DFT results

With r²SCAN+rVV10, we obtain for atomic S adsorbed on hydroxylated monoclinic ZrO2(-111) (bridging OH: 4.5 nm⁻²) (θ = 0.75 nm⁻²) (remark: not checked against measurements) an adsorption energy (negative if bound) of -2.42 eV.
Calculations on the reaction SiHCl3(g) → SiHCl2* + Cl* (dissociative adsorption; SiHCl2 goes to the C atom and Cl to the Si atom) at an atom of a step's edge and the lower terrace's nearest (bare Si and bare C) on otherwise H-covered 4H-SiC(000-1) with bilayer steps (2.62 nm² cell) with HSE06-D3(BJ)//r²SCAN+rVV10 (remark: not checked against measurements) yield an adsorption energy before reaction (negative if bound) of -0.72 eV and a reaction energy (from the separated reactants to the product) of -2.60 eV.
Calculations on off-center substitutional N at the Ru site in ruthenium (space group P63/mmc) with PBEsol + defect scattering theory yield a residual resistivity in the dilute limit (averaged over directions) of 8.94 μΩ cm per at.%.
Calculations on the (110) trimolybdenum silicide surface (space group Pm-3n) (outer planes as cut: Si2/Mo2/Mo2/Mo2 at depths of 0.0/0.9/1.7/2.6 Å) with RPBE//rev-vdW-DF2 (remark: not checked against measurements) yield a work function of 4.47 eV.
Calculations on the product complex of the gas-phase reaction Si(CH3)2(N(CH3)2)2 + Si(O)(OSiH3)3 → Si(CH3)2(N(CH3)2)(N(CH2)(CH3)) + Si(OH)(OSiH3)3 (doublet; second reactant: a molecular model of a non-bridging oxygen, which is an Si-O radical; surface modeled: silica) with ωB97X-D3(BJ) yield an entropy at 298 K and 1 bar relative to the separated reactants of -208.0 J/(mol K), a total Hirshfeld charge on the first reactant's atoms of 0.30 e and a net spin population on the first reactant's atoms of 0.95.
With r²SCAN+rVV10, we obtain for (Zn, O)-codoped rock-salt Al0.75Sc0.25N with 8.33% of the cations replaced by Zn and 8.33% of the anions by O (fully relaxed, single Al32Sc12Zn4N44O4 SQS) a volume per cation site of 18.37 Å³.
With transition-state theory on r²SCAN+rVV10, we obtain for the reaction O-[C3H9Si]* + Hf(NO3)4 → O-Hf(NO3)3* + [C3H9Si]NO3 at a full inhibitor layer of (dimethylamino)trimethylsilane (bound by SiMe3(NMe2) + H* → SiC3H9* + C2H7N; 2.8 per nm²), less one molecule per cell, on amorphous SiO2 surface bearing 4.1 OH groups per nm² (cell footprint 1.45 nm², gas pressure set to 10 Pa) (remark: not checked against measurements; one patch of a glass that a learned potential made; the slab has a lower form; with estimated vibrations) a log10 of the prefactor of the reaction from the adsorbed state in s⁻¹ (250 °C) of 13.1 and a log10 of the rate constant of the reaction from the adsorbed state in s⁻¹ (250 °C) of -6.8.
With ωB97X-D3(BJ), we obtain for gaseous ZnCl(hmds)⁺ (doublet, cation of: (bis(trimethylsilyl)amido)chlorozinc) a zero-point energy of 6.276 eV.
With PBEsol on r²SCAN geometries, we obtain for the Mn interstitial in tungsten carbide (space group P-6m2) (remark: not checked against measurements) a solution energy (against bulk Mn) of 6.51 eV.
With r²SCAN+rVV10, we obtain for a 4-layer stack of MoS2 in AbA BcB CbC AcA stacking (sites lettered from the bottom, anions in capitals) (remark: not checked against measurements) a share of the conduction band minimum on layer 1 from the bottom of 50 %, a share of the conduction band minimum on layer 2 from the bottom of 0.00 %, a share of the conduction band minimum on layer 3 from the bottom of 0.00 % and a share of the conduction band minimum on layer 4 from the bottom of 50 %.
With r²SCAN-D4//PBE0-D3(BJ), we obtain for the gas-phase reaction Se(OMe)2 + NH3 → Se(NH2)(OMe) + MeOH (remark: not checked against measurements) a reaction enthalpy at 298 K of -2.7 kJ/mol.
With scalar-relativistic r²SCAN, we obtain for an isolated pair of neutral Kr and Rb atoms (lowest electronic state found, positive if the Rb end is positive) a dipole moment (0.7 Å apart) of 0.44 D, a dipole moment (0.8 Å apart) of 0.43 D, a dipole moment (0.9 Å apart) of 0.37 D, a dipole moment (1 Å apart) of -0.10 D, a dipole moment (1.1 Å apart) of -0.02 D and a dipole moment (1.2 Å apart) of -0.02 D.
Calculations on polar orthorhombic (Pca21) Hf0.25Zr0.75O2 with Ce on 6.25% of the cation sites (stress-free, one quasi-random Zr23Hf7Ce2O64 cell) with DFT (r2SCAN) (remark: not checked against measurements) yield a mean optical permittivity of 5.09.
Calculations on the etch step (*N)SnF3 + HCl(g) → *NH + SnClF3(g) (HCl breaking the last Sn-N back bond; once the site has reacted with 2 HF; Sn in place of the reacting Si atom; the site also has a dative bond to *NH; the site also has a dative bond to *NH2) on β-Si3N4(0001) with a mixed termination of 6.0 NH2 nm⁻² and 6.0 NH nm⁻² (cell area 1.50 nm²) with rev-vdW-DF2//r²SCAN+rVV10 (remark: not checked against measurements) yield an adsorption energy before reaction (negative if bound) of -0.53 eV, a reaction energy (from the separated reactants to the separated products) of 0.58 eV, a reaction energy (from the separated reactants to the adsorbed products, before desorption) of -1.13 eV and a desorption energy of the gaseous product of 1.71 eV.
Calculations on H2* + Cl* → HCl* + H* on RuAl (100), Al-terminated surface with r²SCAN+rVV10//rev-vdW-DF2 (remark: not checked against measurements) yield a reaction energy (each species adsorbed separately) of 1.58 eV.
Calculations on the gas-phase reaction HfCpCl3 + C6H5OH → Hf(OC6H5)Cl3 + CpH (second reactant: a molecular model of a phenolic hydroxyl; surface modeled: an oxidised carbon mask, or a resist) with ωB97X-D3(BJ) yield a reaction entropy at 298 K and 1 bar of 19.5 J/(mol K) and a zero-point contribution to the reaction enthalpy of -6.4 kJ/mol.
With PBEsol on HSE06 geometries, we obtain for an oxygen–silicon divacancy in sinoite (disilicon dinitride oxide) (charge -3, spin 1/2, about C1 symmetry, nucleus: N with 3 Si at 1.72 to 1.74 Å, 1.74 Å from the atom with the most spin) an isotropic ¹⁴N hyperfine coupling a of 22.7 MHz, an axial ¹⁴N hyperfine coupling b (A∥ = a + 2b) of 3.13 MHz, a quadrupole coupling eQVzz/h of ¹⁴N of -2.10 MHz and a net spin on the atom (in its Voronoi cell) of 0.066 electrons.
With PBEsol ΔSCF on r²SCAN+rVV10 geometries, we obtain for a C atom (bonded to H, 2 C and Mg; one of 4 alike) of intact adsorbed MgCp2 on bare AlN(10-10) surface (θ = 1.08 nm⁻²) (remark: its lab check passed, but had no case like this; partly dissociated, with a bond stretched by over 18%) a core-level C 1s binding energy (from the vacuum level of the adsorbate-free surface, calibrated to one measured line) of 289.89 eV.
With scalar-relativistic ωB97M-V, we obtain for an isolated pair of neutral Cu and Bi atoms (lowest electronic state found, relative to the separate atoms) (remark: not checked against measurements) an interaction energy (0.35 Å apart) of 8423.8 eV, an interaction energy (0.4 Å apart) of 5793.8 eV, an interaction energy (0.45 Å apart) of 4105.5 eV, an interaction energy (0.5 Å apart) of 2947.4 eV, an interaction energy (0.6 Å apart) of 1555.9 eV and an interaction energy (0.7 Å apart) of 873.5 eV.
With rev-vdW-DF2, we obtain for Mo(111) with adsorbed CH3C(O)O a net Bader charge on the adsorbate of -0.73 e, a work function change on adsorption (one adsorbate per 1.2 nm²) of -0.49 eV and a highest harmonic wavenumber of the adsorbate of 3069 cm-1.
With B2GP-PLYP-D3(BJ)//ωB97X-D3(BJ), we obtain for the gas-phase dissociative electron attachment e⁻ + InH(OMe) → InH + OCH3⁻ (remark: not checked against measurements) a thermochemical threshold energy at 0 K of 0.33 eV.
With B3LYP-D4/C-PCM with no outer waters, we obtain for the [Ni(C3H4N2)(H2O)5]²⁺ complex in water (octahedral, triplet, ligand bound by 1 ring N, protonated at ring N; ligand, in any protonation state: pyrazole) a O-H bond length of the most positive H of 0.971 Å, a zero-point energy of 516.0 kJ/mol and a coordination number of Ni of 6.
Calculations on the Mo/o-Hf0.5Zr0.5O2/Mo stack in short circuit ((001)-oriented Pca2_1 film, (110)-oriented metal) (8 cation layers thick, ordered alloy, bcc Mo strained to match the film, abrupt interfaces, single domain, polarization relative to cubic fluorite, 1/2 extra O per outermost cation at the top interface, P pointing away from that interface) with PBEsol on r²SCAN+rVV10 geometries (remark: not checked against measurements) yield an out-of-plane electric field in the film (negative if it opposes the polarization) of -0.1 MV/cm.
Calculations on the reaction Si(nPr)Cl3 → Si(nPr)Cl2* + Cl* (Si(nPr)Cl3 = trichloro(propyl)silane) on amorphous Al2O3 surface bearing 7.2 OH groups per nm² (surface cell area 1.11 nm²) with rev-vdW-DF2//r²SCAN+rVV10 (remark: r2SCAN+rVV10 missed its lab check on barriers; one patch of a glass that a learned potential made; the slab has a lower form) yield a transition-state energy (relative to the separated reactants) of 0.09 eV.
Calculations on B dopant at the coincident-lattice interphase boundary between Rh(111) and body-centred cubic Ta(110) (1 solute per 0.75 nm², 6:5 surface unit cell match, twist angle 19.5°, Ta strain -0.4% and -2.4%) with RPBE (remark: the same calculation in r2SCAN missed its lab check; an idealized interface, with no sites tried inside the Ta; the conductor would break within itself first) yield a Rice-Wang change in the work of separation per solute atom (negative if embrittling) (solute on the Ta fracture surface) of 0.46 eV.
With r²SCAN-D4//ωB97X-D3(BJ), we obtain for the gas-phase dissociative electron attachment e⁻ + HfCpMe2 → HfMe2 + Cp⁻ (remark: not checked against measurements; the spin-orbit correction may lower a closed shell slightly too much) a thermochemical threshold energy at 0 K of 2.73 eV.
With B3LYP-D4/C-PCM with no outer waters, we obtain for aqueous [Zn(C4H2O4)(H2O)5] (octahedral, singlet, ligand bound by 1 carboxyl O; ligand, in any protonation state: maleate) a O-H bond length of the most positive H of 0.971 Å, a zero-point energy of 478.9 kJ/mol and a coordination number of Zn of 6.
Calculations on calcium- and hafnium-codoped wurtzite AlN, with 16.7% and 16.7% of cation sites occupied, respectively ((0001) film, biaxial strain ε = -2%, one quasi-random cation arrangement in an Al32Ca8Hf8N48 cell) with r²SCAN+rVV10 (remark: this method missed its lab check) yield an optical permittivity perpendicular to c of 4.95 and an optical permittivity along c of 5.11.
With r²SCAN on r²SCAN+rVV10 geometries, we obtain for an S atom (in SH; bonded to H, and to Zn of the surface; accepting an H bond from O) of reacted H2S (split into SH (on Zn) and H (on O)) on hydroxylated wurtzite ZnO(0001) with a bridging OH density of 5.6 × 10¹⁴ cm⁻² (θ = 0.92 nm⁻²) (remark: the slab has an unscreened polarization field; other products may be lower) a Bader charge of S (ground state) of -0.50 e, a Bader charge of S (with the core hole, counting its charge) of -0.28 e and an adsorbate's gain of Bader electrons with the core hole (which overstates the charge transfer) of 0.31.
Calculations on Sc-doped zinc-blende GaN (50% of cations replaced) (fully relaxed, single Ga24Sc24N48 SQS) with DFT (r2SCAN) yield a lattice constant a of 4.687 Å.
Calculations on magnesium- and tantalum-codoped wurtzite AlN, with 8.33% and 4.17% of cation sites occupied, respectively (σ = 0, Al42Mg4Ta2N48 SQS (one configuration), homogeneous P reversal, wurtzite → h-BN-like → inverted wurtzite) with DFT-PBEsol (remark: not checked against measurements) yield a switching barrier of 145.2 meV per formula unit, an energy of the reversed state relative to the start, with the dopants left in place of 3.2 meV per formula unit and a spontaneous polarization (half the charge switched along c) of 128.9 μC/cm².
Calculations on zinc blende GaN co-doped with 8.33% Mg and 4.17% Nb on the cation sites (fully relaxed, single Ga42Mg4Nb2N48 SQS) with HSE06 on r²SCAN+rVV10 geometries (remark: this method missed its lab check) yield a calculated band gap (counting any defect levels) of 2.55 eV.